Calculated properties

According to GGA-PBE, IrAl3Cu2 (space group P4mm) (at 1.5 GPa) has a lattice constant a of 2.833 Å, a lattice constant c of 10.69 Å, a density of 7.748 g/cm³, a mean distance to the nearest neighbour of 2.586 Å and a mean distance from the Ir site to its 12 nearest neighbours of 2.672 Å.
At the GGA-PBE level, BiGaO₃ (bismuth gallium oxide) (space group C2/m, no. 12) (+1.6% uniaxial strain along [001]) shows a lattice constant a of 12.23 Å, a lattice constant b of 3.229 Å, a lattice constant c of 7.287 Å, a density of 7.785 g/cm³, a mean distance to the nearest neighbour of 2.051 Å and a shortest distance from O to its first shell of neighbours of 1.939 Å.
According to HSE06@PBE, Sr2OBr2 (space group Cmmm) (on the lattice of Sr2OCl2) has a calculated smallest direct gap of 4.890 eV.
According to r²SCAN, KPtCoF₅ (potassium platinum cobalt fluoride) (space group Imma, no. 74) has a calculated gap between filled and empty bands at the mesh's k-points, which can be wider than the band gap (0 if under 0.1 eV) of 0.62 eV.